formula & system & functional & remark & energy change on adsorption of the intact molecule (negative if bound) [eV] \\
\hline
TiN(100) (clean surface) & MoF6 adsorbed on a full inhibitor layer of acetic acid (bound by AcOH → C2H3O2* + ½ H2; 5.6 per nm²), less one molecule per cell,, in-plane cell area 1.78 nm² & optB88-vdW//r2SCAN+rVV10 & not checked against measurements & -3.47 \\
bare (110) face of tungsten & H2O adsorbed on a full inhibitor layer of acetic acid (bound by AcOH → C2H3O2* + ½ H2; 7.4 per nm²), in-plane cell area 1.48 nm² & RPBE//r2SCAN+rVV10 & r2SCAN+rVV10 missed its lab check on layers' densities and losses & 0.53 \\